{"compound": "Zn2AuPt", "space_group": "I4/mmm", "method": "DFT (r2SCAN)", "electrons per atom (filled shells, Pt 5d)": 9.3, "band centre from the Fermi level (filled shells, Pt 5d) [eV]": -3.65, "electrons per atom (filled shells, Au 5d)": 9.7, "band centre from the Fermi level (filled shells, Au 5d) [eV]": -5.57, "electrons per atom (filled shells, Zn 3d)": 10, "band centre from the Fermi level (filled shells, Zn 3d) [eV]": -7.93}
{"compound": "Ta2O5", "space_group": "Cmcm", "method": "DFT (r2SCAN)", "electrons per atom (filled shells, Ta 5d)": 2.3, "band centre from the valence band top (filled shells, Ta 5d) [eV]": -3.62, "electrons per atom (filled shells, O 2p)": 4.8, "band centre from the valence band top (filled shells, O 2p) [eV]": -2.35}
{"compound": "Ru4BiCa3O14", "space_group": "R-3m", "method": "DFT (r2SCAN)", "electrons per atom (filled shells, O 2p)": 5.0, "band centre from the valence band top (filled shells, O 2p) [eV]": -3.81}
{"compound": "Cu12Ba4Rb6Se13", "space_group": "Im-3", "method": "r²SCAN+rVV10", "electrons per atom (filled shells, Se 4p)": 5.2, "band centre from the valence band top (filled shells, Se 4p) [eV]": -3.13}
{"compound": "Pd2Zn", "space_group": "Pnma", "method": "DFT (r2SCAN)", "electrons per atom (filled shells, Pd 4d)": 9.5, "band centre from the Fermi level (filled shells, Pd 4d) [eV]": -2.65, "electrons per atom (filled shells, Zn 3d)": 10, "band centre from the Fermi level (filled shells, Zn 3d) [eV]": -7.05}
{"compound": "CrInAc2S6", "space_group": "P2_1/c", "method": "DFT (r2SCAN)", "electrons per atom (filled shells, Ac 5f)": 0.5, "band centre from the valence band top (filled shells, Ac 5f) [eV]": -3.11, "electrons per atom (filled shells, S 3p)": 4.7, "band centre from the valence band top (filled shells, S 3p) [eV]": -1.92}
{"compound": "Co2Ni3Se8", "space_group": "C2/m", "method": "DFT (r2SCAN)", "electrons per atom (filled shells, Ni 3d)": 8.6, "band centre from the Fermi level (filled shells, Ni 3d) [eV]": -2.52, "electrons per atom (filled shells, Co 3d)": 7.8, "band centre from the Fermi level (filled shells, Co 3d) [eV]": -1.88, "electrons per atom (filled shells, Se 4p)": 4.4, "band centre from the Fermi level (filled shells, Se 4p) [eV]": -3.81}
{"compound": "CH6N6O5", "space_group": "P-1", "method": "r²SCAN+rVV10", "electrons per atom (filled shells, N 2p)": 3.0, "band centre from the valence band top (filled shells, N 2p) [eV]": -5.83}
{"compound": "Sr2Ag3InAl4", "space_group": "P-4m2", "method": "DFT (r2SCAN)", "electrons per atom (filled shells, Al 3p)": 2.5, "band centre from the Fermi level (filled shells, Al 3p) [eV]": -2.40}
{"compound": "Li2AgAsSe4", "space_group": "I-4", "method": "r²SCAN+rVV10", "electrons per atom (filled shells, Ag 4d)": 9.8, "band centre from the valence band top (filled shells, Ag 4d) [eV]": -3.00, "electrons per atom (filled shells, As 4s)": 1.5, "band centre from the valence band top (filled shells, As 4s) [eV]": -12.37, "electrons per atom (filled shells, As 4p)": 2.8, "electrons per atom (filled shells, Se 4p)": 4.7}
{"compound": "C17H12ClNO5", "space_group": "P-1", "method": "r²SCAN+rVV10", "electrons per atom (filled shells, C 2p)": 2.6, "band centre from the valence band top (filled shells, C 2p) [eV]": -5.18, "electrons per atom (filled shells, H 1s)": 0.7, "band centre from the valence band top (filled shells, H 1s) [eV]": -5.61, "electrons per atom (filled shells, O 2p)": 4.4, "band centre from the valence band top (filled shells, O 2p) [eV]": -4.09}
{"compound": "cubic LaAlO3", "space_group": "Pm-3m", "method": "DFT (r2SCAN)", "electrons per atom (filled shells, La 5d)": 1.1, "band centre from the valence band top (filled shells, La 5d) [eV]": -2.64, "electrons per atom (filled shells, La 4f)": 0.2, "band centre from the valence band top (filled shells, La 4f) [eV]": -1.63, "electrons per atom (filled shells, Al 3p)": 0.6, "band centre from the valence band top (filled shells, Al 3p) [eV]": -3.98}
{"compound": "Zn5PdMg6", "space_group": "P2/m", "method": "DFT (r2SCAN)", "electrons per atom (filled shells, Pd 4d)": 9.7, "band centre from the Fermi level (filled shells, Pd 4d) [eV]": -3.38, "electrons per atom (filled shells, Zn 3d)": 10, "band centre from the Fermi level (filled shells, Zn 3d) [eV]": -7.72}
{"compound": "V4O3F9", "space_group": "P1", "method": "r²SCAN+U", "electrons per atom (filled shells, V 3d)": 2.9, "band centre from the valence band top (filled shells, V 3d) [eV]": -3.55, "electrons per atom (filled shells, O 2p)": 4.6, "band centre from the valence band top (filled shells, O 2p) [eV]": -3.99, "electrons per atom (filled shells, F 2p)": 5.6, "band centre from the valence band top (filled shells, F 2p) [eV]": -4.96}
{"compound": "dorallcharite (TlFe3S2O14H6)", "method": "r²SCAN+U", "electrons per atom (filled shells, Tl 6s)": 1.9, "band centre from the valence band top (filled shells, Tl 6s) [eV]": -2.00, "electrons per atom (filled shells, Tl 6p)": 0.5, "band centre from the valence band top (filled shells, Tl 6p) [eV]": -3.94, "electrons per atom (filled shells, Fe 3d)": 5.6, "band centre from the valence band top (filled shells, Fe 3d) [eV]": -6.31}
{"compound": "PtPd4Sc", "space_group": "Cmmm", "method": "DFT (r2SCAN)", "electrons per atom (filled shells, Sc 3d)": 1.7, "band centre from the Fermi level (filled shells, Sc 3d) [eV]": -2.83, "electrons per atom (filled shells, Pd 4d)": 9.3, "band centre from the Fermi level (filled shells, Pd 4d) [eV]": -2.64, "electrons per atom (filled shells, Pt 5d)": 9.0, "band centre from the Fermi level (filled shells, Pt 5d) [eV]": -3.16}